{"compound": "rhombohedral FeCrO₃", "space_group": "R3c", "system": "temperature: 300, mass of: Cr, mass: 27.0", "method": "Boltzmann equation in the hybrid HSE06, with Cr's mass set to 27", "remark": "without scattering by spins", "mean lattice thermal conductivity at 300 K by the Boltzmann equation in HSE06, with one element's mass changed [W/(m K)]": 19.36, "lattice thermal conductivity in its best direction at 300 K by the Boltzmann equation in HSE06, with one element's mass changed [W/(m K)]": 21.00, "lattice thermal conductivity in its worst direction at 300 K by the Boltzmann equation in HSE06, with one element's mass changed [W/(m K)]": 18.55, "ratio of the best direction's lattice thermal conductivity to the worst's at 300 K by the Boltzmann equation in HSE06, with one element's mass changed": 1.13, "mean lattice thermal conductivity with one isotope of each element at 300 K by the Boltzmann equation in HSE06, with one element's mass changed [W/(m K)]": 19.44, "lattice thermal conductivity along a at 300 K by the Boltzmann equation in HSE06, with one element's mass changed [W/(m K)]": 18.55}
{"compound": "tetragonal Li₅MgNbP₄", "space_group": "P-42m", "method": "hybrid DFT (HSE06)", "theoretical least direct gap [eV]": 1.63, "density [g/cm³]": 2.35, "energy above competing phases [meV/atom]": 192}
{"compound": "triclinic GeTe₂Se₂S₆O₁₈F₆", "space_group": "P-1", "method": "HSE06+D3", "theoretical band gap [eV]": 2.17}
{"compound": "ScVCoB6", "space_group": "P2/m", "method": "DFT (r2SCAN)", "density [g/cm³]": 4.89, "energy above competing phases [meV/atom]": 10, "cohesive energy [eV/atom]": 6.31, "states at Fermi level [per eV per atom]": 0.32}
{"compound": "Sc2TcNi", "space_group": "Fm-3m", "method": "r2SCAN+rVV10", "density [g/cm³]": 6.42, "energy above competing phases [meV/atom]": 53, "cohesive energy [eV/atom]": 5.30, "states at Fermi level [per eV per atom]": 0.58}
{"compound": "wurtzite MgSe", "space_group": "P63mc", "method": "DFT (r2SCAN)", "volume [Å³ per atom]": 26.2}
{"compound": "tetragonal CuAu₂NbTe₄", "space_group": "P-42m", "system": "temperature: 600, bands: hse06, carriers: electrons, doping: 19", "method": "AMSET without the carriers' screening of phonons (r2SCAN's bands fitted to HSE06's, with spin-orbit coupling)", "Seebeck coefficient with 10¹⁹ electrons per cm³ at 600 K by AMSET [μV/K]": -509, "peak power factor with electrons at 600 K by AMSET [μW/(cm K²)]": 28.4, "peak power factor with electrons at 600 K by AMSET along the best axis [μW/(cm K²)]": 44.9, "ratio of the best axis's peak power factor with electrons at 600 K by AMSET to the worst axis's at that doping": 2.2, "peak figure of merit with electrons at 600 K for an assumed lattice": 1.08}
{"compound": "NaSiB3", "space_group": "R-3m", "method": "r2SCAN+rVV10", "volume [Å³ per atom]": 11.7}
{"compound": "rhombohedral CaBi₃O₆", "space_group": "R-3", "method": "r2SCAN, from the optical spectrum", "plasma energy of the free electrons [eV]": 2.69}
{"compound": "tetragonal Li₅Pd₂As", "space_group": "P4/mmm", "system": "(113) surface plane", "method": "DFT (r2SCAN)", "surface energy [J/m²]": 0.74}
{"compound": "AgMgF5", "space_group": "Imma", "method": "HSE06 with independent particles, at long wavelengths", "long-wave birefringence by independent particles on HSE06's bands": 0.346, "long-wave refractive index by independent particles on HSE06's bands": 1.57}
{"compound": "monoclinic Ba₂Pd(PO₄)₂", "space_group": "C2/m", "method": "DFT (r2SCAN)", "shear modulus [GPa]": 25, "Young's modulus [GPa]": 67}
{"compound": "rhombohedral Ti₃Mo₄C₇", "space_group": "R-3m", "method": "DFT (r2SCAN)", "bulk modulus [GPa]": 322}
{"compound": "tetragonal PbTi₃O₇", "space_group": "I-4m2", "system": "(100) surface plane", "method": "DFT (r2SCAN)", "surface energy [J/m²]": 0.75}
{"compound": "triclinic Li₈Al₁₆Nb₅V₃N₃₂", "space_group": "P1", "method": "SCAN", "density [g/cm³]": 3.65}
{"compound": "orthorhombic Ce₃MnC₃", "space_group": "Cmcm", "system": "(001) surface plane", "method": "DFT (r2SCAN)", "surface energy [J/m²]": 1.07}
{"compound": "cubic Mg₄RhCu₆P₆", "space_group": "Im-3m", "system": "spin-orbit: if heavy", "method": "anisotropic Eliashberg theory in r2SCAN", "superconducting temperature by anisotropic Eliashberg theory in r2SCAN, with any correction for spin-orbit coupling [K]": 0.7}
{"compound": "orthorhombic Ba₂CuMoO₆", "space_group": "Cmc2₁", "method": "r2SCAN+U", "remark": "the magnetic order is undecided", "largest atomic moment [μB]": 0.66, "magnetisation [T]": 0.08, "lead of parallel spins over the best other order [meV per magnetic atom]": 0.0}
{"compound": "rhombohedral BaCa₂Zn₄ON₄", "space_group": "R-3m", "method": "DFT (r2SCAN)", "net magnetic moment [μB per atom]": 0.00}
{"compound": "YbHg2", "space_group": "P6/mmm", "method": "DFT (r2SCAN)", "logarithmic mean energy of the phonons that couple in r2SCAN [meV]": 5.5, "product of λ and the phonons' mean square energy in r2SCAN [meV²]": 14}
{"compound": "cubic LiNi₂Al", "space_group": "Fm-3m", "method": "r2SCAN+rVV10", "volume [Å³ per atom]": 11.1}
{"compound": "hexagonal Cu₃Hg", "space_group": "P6₃/mmc", "method": "DFT (r2SCAN)", "bulk modulus [GPa]": 130}
{"compound": "Sc4C3", "space_group": "I-43d", "method": "hybrid DFT (HSE06)", "theoretical band gap [eV]": 1.03}
{"compound": "orthorhombic Dy₂Cu₂Ge₃", "space_group": "Cmcm", "method": "DFT (r2SCAN)", "phonon-limited resistivity at 300 K along the best direction [μΩ cm]": 26.43}